Calculated properties

α-quartz silicon(IV) oxide, carbon-on-silicon substitution adjacent to a fluorine interstitial defect / hybrid DFT (HSE06) (remark: some electrons of C_Si–F_i(-3) may be the host's own; C_Si–F_i(-3) may not be converged; C_Si–F_i can rearrange into a lower defect; shallow levels aren't counted) / minimum stable defect charge q -3 e
orthorhombic hafnium(IV) oxide (Pca21, #29), lanthanum-on-hafnium substitution adjacent to a tantalum-on-hafnium substitution / hybrid DFT (HSE06) (remark: some electrons of La_Hf–Ta_Hf(-6) may be the host's own; La_Hf–Ta_Hf(-6) may not be converged; shallow levels aren't counted) / minimum stable defect charge q -6 e
monoclinic hafnium zirconate (Pc, #7), aluminum-on-zirconium substitution adjacent to a silicon-on-hafnium substitution, ordered alloy / hybrid DFT (HSE06) (remark: some electrons of Al_Zr–Si_Hf(-3) may be the host's own; shallow levels aren't counted) / minimum stable defect charge q -3 e
hexagonal lanthanum sesquioxide, germanium-on-lanthanum substitution adjacent to a germanium-on-lanthanum substitution / hybrid DFT (HSE06) (remark: some electrons of Ge_La–Ge_La(-4) may be the host's own; Ge_La–Ge_La(-4) may not be converged; the host may rearrange around Ge_La–Ge_La(-4); shallow levels aren't counted) / minimum stable defect charge q -4 e
baddeleyite (zirconium(IV) oxide), silicon-on-zirconium substitution adjacent to an oxygen interstitial / hybrid DFT (HSE06) (remark: shallow levels aren't counted) / minimum stable defect charge q -2 e
theta-aluminum(III) oxide (C2/m, #12), gallium-on-aluminum substitution adjacent to a vacancy on the aluminum sublattice / hybrid DFT (HSE06) (remark: Ga_Al–v_Al(-3) may not be converged; shallow levels aren't counted) / minimum stable defect charge q -3 e
beta-trisilicon tetranitride, boron-on-silicon substitution adjacent to a hafnium-on-silicon substitution / hybrid DFT (HSE06) (remark: some electrons of B_Si–Hf_Si(-3) may be the host's own; shallow levels aren't counted) / minimum stable defect charge q -3 e
tetragonal hafnium(IV) silicate (I41/amd, #141), silicon-on-hafnium antisite defect adjacent to a silicon-on-hafnium antisite defect / hybrid DFT (HSE06) (remark: some electrons of Si_Hf–Si_Hf(-4) may be the host's own; Si_Hf–Si_Hf(-4) may not be converged; shallow levels aren't counted) / minimum stable defect charge q -4 e